Simulation summary

| Compound | System | Method | Remark | Electric quadrupole coupling constant C_Q of the O-17 nucleus [MHz] |
|---|---|---|---|---|
| melt-quenched amorphous InGaZnO4 (quench rate 3 K/ps) | O atom (bonded to 1 In and 2 Ga; 3.08 Å from the defect) at an O vacancy (charge 0; the missing O was bonded to 1 In, 1 Ga and 1 Zn; nearest metals In at 1.7 Å, Zn at 2.0 Å, Ga at 2.1 Å, Zn at 2.8 Å and Ga at 3.1 Å) | LAK on r2SCAN geometries | such values missed their lab check; a learned potential made the glass; it may ionize in a larger cell | 4.27 |